Simulation summary

- NbSbP2O10 (space group P4mm): r2SCAN meta-GGA static ε_r 11
- rhombohedral CuGePSe (space group R3m): PET-OMAD-S (machine-learned potential) average volume per atom 20 Å^3/atom
- trigonal Hg2CdMgS4 (space group P3m1): GGA-PBEsol (remark: without LO-TO splitting) ω_max(Γ) 346 cm^-1
- beta-Ti3Au (space group Pm-3n): PBEsol+DMFT long-time d-shell moment in the paramagnet (maximum over sites) 0.195 μB, largest instantaneous d-electron local moment 1.666 μB, quasi-particle mass in units of the bare band mass 1.226
- Rb2LuScS4 (space group P-3m1): r2SCAN meta-GGA harmonic mean of the directional hole effective masses 0.627 m0
- beta-indium monoselenide (space group P63/mmc), -1% uniaxial strain along [1-100]: HSE06+D3 length of lattice vector a 4.000 Å, unit-cell parameter c 17.26 Å, mass per unit volume 5.350 g/cc, avg. NN distance r_NN 2.632 Å, min. In–1NN distance 2.632 Å, longest In–X distance (X = first-shell neighbor) 2.788 Å [experimental value: unstrained InSe (hexagonal, P63/mmc): density 5.55 g/cm³; unstrained InSe (β, P63/mmc): a = 4, c = 16.62 Å (exfoliated flakes, X-ray diffraction)]
- Sc4Co (space group I4/m), +1% biaxial strain in the (100) plane: MACE-MPA-0 (machine-learned potential) energy difference ΔE with respect to the unstrained lattice 0.846 meV atom⁻¹, average of the two in-plane principal stresses (tension taken as positive) 0.656 GPa
- orthorhombic Hg2CdZnSeTe3 (space group Pmm2): PET-OMat-S (machine-learned potential) average volume per atom 33 Å^3/atom